DFT results

| Formula | Space group | Case | Theory | Remark | net spin moment [Bohr magnetons per atom] |
|---|---|---|---|---|---|
| FePt2Ni | P4/mmm, No. 123 | -1.5% uniaxial strain along [001] | HSEsol | - | 1.42 |
| CaCoS2O8 | C2/m, No. 12 | - | AM05+U+SOC | - | 0.25 |
| iron dinitride | Pnnm, No. 58 | on the lattice of RuN2 | SCAN+rVV10 | - | 0.78 |
| Hf2TaMoS4Se4 | C2/m | - | r2SCAN+D3(BJ) | not the ground state | 0.23 |
| Ni3Co2Cu | P-3m1, No. 164 | on the lattice of Ti3Co2Cu | MS1 | - | 1.00 |
| YMn2Sn2 | I4/mmm | - | DFT-r2SCAN | not the ground state | 1.57 |
| CrCo3Ni | Cm, No. 8 | - | HSE12s | doubtful: it relaxed to a cell whose proportions differ from the given one's by over 8% | 2.37 |
| Sr3Fe2O5 | Immm | - | r2SCAN+rVV10 | - | 0.74 |
| Sc2Mn2RuSn | C2/m, No. 12 | - | r2SCAN+rVV10 | - | 1.18 |
| Co2Fe3 | C2/m | +2.4% biaxial strain in the (001) plane | DFT-r2SCAN | - | 2.42 |
| ScMnAsO | P4/nmm, No. 129 | +1% biaxial strain in the (001) plane, other dimensions held | DFT-HSE06 | - | 1.18 |
| Pd8NiPt | Cmmm | - | DFT-r2SCAN | doubtful | 0.42 |